With PET-MAD-S 1.6 (machine-learned potential), we obtain for Ba2IrO4 [#139] (remark: without LO-TO splitting) an ω_max(Γ) of 560 1/cm.